First-principles data

| crystal | system | method | remark | result |
|---|---|---|---|---|
| SiHF<sub>2</sub> adsorbed on Si-terminated PtSi(011) (axes b < a < c) | - | rev-vdW-DF2 | this method missed its lab check | ΔE<sub>form</sub> with HF, SiH<sub>4</sub> and H<sub>2</sub> gases as the energy reference -3.29 eV |
| C<sub>2</sub>H<sub>4</sub> adsorbed on the Mo(110)(2×1)-O surface with O in threefold hollows at 1/2 ML | coverage 0.89 per nm², intact | vdW-DF2 | not checked against measurements; a bond of the surface opens | adsorption energy, negative when adsorption is favourable -0.32 eV |
| amorphous Al<sub>2</sub>O<sub>3</sub> surface with an OH density of 7.2 nm⁻² | reaction [C8H17S]* + Mo(CO)6 → [C8H17S]Mo(CO)5* + CO at a full inhibitor layer of 1-octanethiol (bound by OctSH + OH* → C8H17S* + H2O; 4.5 per nm²), less one molecule per cell,, 1.11 nm² cell, gas at 10 Pa | transition-state theory on r2SCAN+rVV10 | not checked against measurements; an unconfirmed saddle; one patch of a glass that a learned potential made; the slab has a lower form; with estimated vibrations | Arrhenius activation energy for reaction from the adsorbed state (250 °C) 2.52 eV; log10 of the first-order pre-exponential factor for reaction of the adsorbed species in s⁻¹ at 250 °C 12.3; decadic logarithm of the rate coefficient in s⁻¹ for reaction out of the adsorbed state at 250 °C -12.0; decadic logarithm of the reverse reaction rate constant, k in s⁻¹, at 250 °C 0.2; log10 of the reaction probability per surface collision at 250 °C -24.9 |
| c-BAs | copper in an interstitial position, charge +1, no free-carrier scattering, 1e20 defects/cm³ | PBEsol (partly with r2SCAN force constants) + T-matrix and Boltzmann transport | the same calculation in r2SCAN missed its lab check on dopants that give free carriers | LTC at room temperature with the defect modelled as massless and altering only the interatomic force constants 209 W m⁻¹ K⁻¹ |